Mo diffusion in bulk hcp Ru; r2SCAN (remark: this method missed its lab check); overall diffusion activation energy (migration plus any defect formation) 5.26 eV
N diffusion along the Σ11 (113)[1-10] symmetric tilt grain boundary in bcc Mo; RPBE (remark: the same calculation in r2SCAN missed its lab check); total activation energy for diffusion along [1-10] 1.16 eV; total activation energy for diffusion along [33-2] 2.98 eV; minimum activation energy over directions, referenced to bulk diffusion 0.47 eV; Qgb,min − Q_bulk + E_seg -1.79 eV
grain-boundary diffusion of N along the Σ11 (113)[1-10] symmetric tilt boundary of fcc Cu; r2SCAN (remark: this method missed its lab check); total activation energy for diffusion along [1-10] 0.99 eV; total activation energy for diffusion along [33-2] 1.22 eV; minimum activation energy over directions, referenced to bulk diffusion -0.09 eV; Qgb,min − Q_bulk + E_seg -0.69 eV
lattice diffusion of H in fcc Ir; PBEsol (remark: the same calculation in r2SCAN missed its lab check); overall diffusion activation energy (migration plus any defect formation) 0.43 eV